Computed values

Zr<sub>3</sub>Cu<sub>4</sub>Zn<sub>4</sub> (Immm) | r2SCAN | Im ε<sub>inter</sub> at ħω = 0.5 eV 91 | Im ε<sub>inter</sub> at ħω = 0.75 eV 59 | Im ε<sub>inter</sub> at ħω = 1 eV 40 | Im ε<sub>inter</sub> at ħω = 1.25 eV 31 | Im ε<sub>inter</sub> at ħω = 1.5 eV 27 | Im ε<sub>inter</sub> at ħω = 2 eV 18
RbNaMgP<sub>2</sub>O<sub>7</sub> (Pna2<sub>1</sub>) | r2SCAN | size of the Na NMR quadrupolar coupling C<sub>Q</sub> 1.87 MHz | highest-frequency Na NQR line 0.980 MHz | EFG V<sub>zz</sub> (Mg) 1.02 ×10²¹ V/m² | asymmetry parameter of the electric field gradient at Mg 0.15 | size of the Mg NMR quadrupolar coupling C<sub>Q</sub> 4.92 MHz | highest-frequency Mg NQR line 1.47 MHz
WMoSeS<sub>3</sub> (P3m1) | r2SCAN+rVV10 | energy above hull (E<sub>hull</sub>) 26 meV atom⁻¹ | E<sub>coh</sub> per atom 5.26 eV/atom | D<sub>calc</sub> 6.73 g/cm^3 | SOC-corrected formation energy -0.856 eV/atom
Pu<sub>2</sub>I<sub>3</sub>F (C2/m) | r2SCAN+rVV10 | EFG V<sub>zz</sub> (F) -2.94 ×10²¹ V/m² | asymmetry parameter of the electric field gradient at F 0.34
SmIrGe<sub>2</sub> (Immm) | r2SCAN | Sm 5d orbital occupancy per atom 2.2 | centroid of the occupied Sm 5d PDOS (E<sub>F</sub> = 0) -2.78 eV | Ir 5d orbital occupancy per atom 8.1 | centroid of the occupied Ir 5d PDOS (E<sub>F</sub> = 0) -3.02 eV | Ge 4s orbital occupancy per atom 1.4 | centroid of the occupied Ge 4s PDOS (E<sub>F</sub> = 0) -8.91 eV
Hf<sub>6</sub>NbSn<sub>2</sub> (P-62m) | r2SCAN | calculated fundamental gap including spin–orbit effects 0.00 eV
RbK3Zn2H8 (P-3m1) | r2SCAN | shortest Zn–H bond length 1.62 Å | shortest K–H bond length 2.50 Å | shortest Rb–H bond length 2.76 Å
MgRuCl<sub>6</sub> (P-31m) | r2SCAN+rVV10 | electron mass m* in the basal (ab) plane 3.4 m0
La<sub>2</sub>RuIr<sub>3</sub>Si<sub>4</sub> (P-4m2) | r2SCAN | ΔH<sub>f</sub> -1.1 eV/atom
Ag<sub>5</sub>ZnF<sub>8</sub> (I-4) | r2SCAN | ΔH<sub>f</sub> -1.5 eV/atom
Ti<sub>5</sub>NbRh<sub>2</sub> (I4/mmm) | r2SCAN (remark: metallic, and in good metals electrons carry most of the heat) | Pugh's ratio B/G 2.62 | longitudinal sound velocity 5.85 km s⁻¹ | S-wave velocity V<sub>S</sub> 2.94 km s⁻¹ | mean sound speed 3.30 km s⁻¹ | Debye temp. 392 K | minimum lattice thermal conductivity κ<sub>min</sub> 1.0 W/m-K
Na<sub>3</sub>Sr<sub>2</sub>PdO<sub>6</sub> (C2/m) | r2SCAN | plasma frequency ω<sub>p</sub> 0.96 eV | √⟨v_F²⟩ 0.96 ×10⁵ m/s | resistivity–mean free path product (ρλ) 56.6 ×10⁻¹⁶ Ω m² | minimum plasma frequency 0.67 eV | ω<sub>p</sub>,max 1.36 eV | ρλ product along the best axis 31.3 ×10⁻¹⁶ Ω m²
K<sub>2</sub>MgPd<sub>2</sub>O<sub>6</sub> (C2/m) | r2SCAN shifted to the HSE06 gap | refractive index extrapolated to infinite wavelength 2.23 | electronic contribution to the dielectric constant 4.97 | index of refraction at 589 nm 2.36 | static electronic birefringence 0.308 | birefringence at 589 nm 0.377 | Abbe number (ν<sub>d</sub>) 12
La<sub>2</sub>AgAu<sub>3</sub>Zn<sub>4</sub> (P-4m2) | r2SCAN (remark: metallic, and in good metals electrons carry most of the heat) | Pugh's ratio B/G 7.08 | longitudinal sound velocity 3.28 km s⁻¹ | S-wave velocity V<sub>S</sub> 1.13 km s⁻¹ | mean sound speed 1.29 km s⁻¹ | Debye temp. 139 K | minimum lattice thermal conductivity κ<sub>min</sub> 0.41 W/m-K
KInMo<sub>2</sub>O<sub>8</sub> (Pnma) | HSE06 | calculated minimum direct band gap 5.32 eV | calculated fundamental gap including spin–orbit effects 5.30 eV
Sc<sub>6</sub>InSi<sub>2</sub> (Immm) | r2SCAN | bulk modulus B 79 GPa